Cs2Rb2AuI3 (Cmmm) by optB88-vdW (remark: doubtful: it includes the strain energy of another functional's geometry) => formation energy -1.48 eV/atom
Ir2PtCuAl2 (C2) by PBEsol (remark: without LO-TO splitting) => highest zone-center phonon frequency 337 cm-1